Computed values

Q: What does r2SCAN give for Ge on Al's site next to Zr on Al's site in wurtzite AlN (space group P63mc)?
A: The transition level above valence band (+2/0) is 3.30 eV and the transition level above valence band (0/-1) is 3.89 eV.

Task: estimate the r2SCAN with HSE06 band edges result for the aluminum vacancy (V_Al) in GaAl₇N₈ (space group #8) (Wyckoff 4b, (x, y, z) = (0.33, 0.25, 0.17)) (remark: further charges may be stable).
Answer: transition level above valence band (-2/-3) 3.21 eV and transition level below conduction band (-2/-3) 2.02 eV

Task: estimate the r2SCAN with HSE06 band edges result for silicon-site phosphorus (P_Si) in Ca₂TiSnSi₂O₁₀ (space group #2) (remark: further charges may be stable).
Answer: transition level above valence band (+1/0) 3.83 eV and transition level below conduction band (+1/0) 1.22 eV

Task: estimate the HSE06 result for a tellurium antisite on the tin site (Te_Sn) in Ba₅SnTe₆ (space group #12) (remark: further charges may be stable).
Answer: transition level above valence band (+2/0) 0.84 eV, transition level below conduction band (+2/0) 1.46 eV, transition level above valence band (0/-2) 1.03 eV and transition level below conduction band (0/-2) 1.27 eV

Q: What does r2SCAN with HSE06 band edges give for oxygen-site fluorine (F_O) in yttrium oxytelluride (space group #139)?
A: The transition level above valence band (+1/0) is 1.60 eV and the transition level below conduction band (+1/0) is 0.05 eV.

Task: estimate the r2SCAN+rVV10 with HSE06 band edges result for selenium-site nitrogen (N_Se) in bismuth diselenide (space group #12) (4i site at (0.42, 0, 0.04)).
Answer: transition level above valence band (0/-1) 0.29 eV and transition level below conduction band (0/-1) 0.50 eV

Task: estimate the r2SCAN+rVV10 with HSE06 band edges result for magnesium-site lithium (Li_Mg) in MgZnSe₂ (space group #33) (remark: further charges may be stable).
Answer: transition level above valence band (0/-1) 0.61 eV and transition level below conduction band (0/-1) 2.51 eV

Q: What does r2SCAN+rVV10 with HSE06 band edges give for bismuth-site lead (Pb_Bi) in Bi₂TeS₂ (space group #160) (at (0, 0, 0.21), Wyckoff 3a)?
A: The transition level above valence band (+3/-1) is 0.13 eV and the transition level below conduction band (+3/-1) is 1.03 eV.